{"compound": "HfO2", "space_group": "Pca21", "system": "Ti on Hf's site next to Y on Hf's site, charge 0, spin 1/2, about C1 symmetry, nucleus: O with 2 Hf at 2.13 to 2.25 Å, 1 Ti at 2.15 Å and 1 O at 2.25 Å, with the most spin", "method": "DD-PBE0 on HSE06 geometries", "remark": "a lower, rearranged state exists; the electron may be partly the host's own", "¹⁷O Fermi contact term [MHz]": -57.5, "anisotropic ¹⁷O hyperfine coupling constant b (A∥ = a + 2b) [MHz]": -92.6, "C_Q(¹⁷O) [MHz]": -8.93, "site spin magnetisation (Voronoi-cell integration) [electrons]": 0.589}
{"compound": "m-zirconium dioxide", "system": "Ni-on-Zr substitution (NiZr), charge +1, spin 1/2, about C1 symmetry, nucleus: O with 1 Ni at 1.93 Å and 2 Zr at 2.42 to 2.47 Å, with the most spin", "method": "r2SCAN on HSE06 geometries", "remark": "a lower, rearranged state exists; in a test radical the isotropic part was over 25% off the all-electron value", "¹⁷O Fermi contact term [MHz]": -106, "anisotropic ¹⁷O hyperfine coupling constant b (A∥ = a + 2b) [MHz]": -123}
{"compound": "sapphire (aluminum oxide)", "system": "Y-on-Al substitution adjacent to a Mg-on-Al substitution (YAl–MgAl), charge +1, spin 1, about C1 symmetry, nucleus: O with 3 Al at 1.88 to 2.13 Å, with the most spin", "method": "PBEsol on HSE06 geometries", "¹⁷O Fermi contact term [MHz]": -12.9, "anisotropic ¹⁷O hyperfine coupling constant b (A∥ = a + 2b) [MHz]": -39.9, "C_Q(¹⁷O) [MHz]": -7.47, "site spin magnetisation (Voronoi-cell integration) [electrons]": 0.522}